Simulation summary

Compound  System  Method  Remark  Isotropic ¹¹⁹Sn hyperfine coupling a [MHz]  Axial ¹¹⁹Sn hyperfine coupling b (A∥ = a + 2b) [MHz]
cassiterite (stannic oxide)  Nb replacing Sn neighboring In replacing Sn, charge +1, spin 1/2, about Cs symmetry, nucleus: Sn with 6 O at 2.05 to 2.11 Å, 4.9 Å from the atom with the most spin, mean of 2 alike  HSE06 hybrid DFT  the isotropic part lacks core polarization  12.8  -0.64